DFT results

InGa3P2As2 in R3m, 8 GPa
functional: PBEsol
bulk modulus: 105 GPa

Al6NP4As in P3m1
functional: GFN1-xTB (tight binding)
bulk modulus: 72 GPa

RhCuAl2 in P4/mmm
functional: PBEsol
bulk modulus: 166 GPa

VTi5Al2 in R-3m
functional: MACE-MPA-0 (machine-learned potential)
bulk modulus: 126 GPa

AuAg3 in Pmm2
functional: PET-OMAD-S (machine-learned potential)
bulk modulus: 127 GPa

NaIn4I5 in R-3m
functional: r2SCAN
bulk modulus: 16 GPa

Ba2Sr2SiGe in P-4m2
functional: PET-MAD-S 1.6 (machine-learned potential)
bulk modulus: 28 GPa

Fe6Co2Pt3Ni in Amm2
functional: EAM (force field)
bulk modulus: 168 GPa

Li2HgSnS2Se2 in Fmm2
functional: PET-MAD-S 1.6 (machine-learned potential)
bulk modulus: 37 GPa

Hf2Si in Pnma
functional: SevenNet-0 (machine-learned potential)
bulk modulus: 137 GPa

Zr2BAs in Cmcm
functional: PBEsol
bulk modulus: 140 GPa

Cs4HgP2 in R-3m
functional: PBEsol
bulk modulus: 14 GPa

NbMo5 in P-3m1
functional: PET-OMAD-S (machine-learned potential)
bulk modulus: 242 GPa

Al2Ga2PAs3 in F-43m
functional: GFN1-xTB (tight binding)
bulk modulus: 63 GPa

Ir2PtAl3 in P4/mmm, with the lattice vectors of Co2PtAl3
functional: PBEsol
bulk modulus: 367 GPa

TiMo4Co in C2/m
functional: PET-OMat-S (machine-learned potential)
bulk modulus: 202 GPa

Al2TeS in P4/mmm
functional: MACE-MPA-0 (machine-learned potential)
bulk modulus: 49 GPa

FrRbMnF5 in Pmmm
functional: HSE06
bulk modulus: 21 GPa

SrCa2N2 in P-3m1
functional: WC
bulk modulus: 71 GPa

WRuCoAl9 in R3
functional: PET-OMat-S (machine-learned potential)
bulk modulus: 133 GPa

CrMn2Ni in Fm-3m
functional: r2SCAN
remark: doubtful: the cell is unstable against strain in DFT
bulk modulus: 136 GPa

Co2Ir3NiAl6 in Pm
functional: PET-OMat-S (machine-learned potential)
bulk modulus: 194 GPa

Pt5Cd in Cmmm
functional: SevenNet-l3i5 (machine-learned potential)
bulk modulus: 213 GPa

Cr2Ni2AgAu3 in Fmmm
functional: MACE-MPA-0 (machine-learned potential)
bulk modulus: 135 GPa

L12 TiPd3 in Pm-3m
functional: EAM (force field)
bulk modulus: 142 GPa

Sr2LaTaO6 in R-3, with the lattice vectors of Ba2LaTaO6
functional: HSE06
bulk modulus: 100 GPa

PuCo2 in Fd-3m
functional: PET-OMat-S (machine-learned potential)
remark: doubtful: the cell is unstable against strain in DFT
bulk modulus: 84 GPa

cubic Laves phase NpOs2
functional: LDA
bulk modulus: 263 GPa

MoW6 in C2/m
functional: GFN1-xTB (tight binding)
bulk modulus: 248 GPa

As4GeS8 in F-43m
functional: PBEsol
bulk modulus: 45 GPa

Zr2Ti4FeAs2 in Amm2
functional: SevenNet-0 (machine-learned potential)
bulk modulus: 122 GPa

CGe13Si2 in P3m1
functional: PET-OMAD-S (machine-learned potential)
bulk modulus: 73 GPa